* PbSnTe₂ [Amm2], two-dimensional crystal, 3 layers: LDA electron band mass 0.10 mₑ
* Be₂Cu₄SnGeS₈ [C2]: GGA-PBEsol (remark: doubtful: it relaxed to a cell whose proportions differ from the given one's by over 8%) electron band mass 0.18 mₑ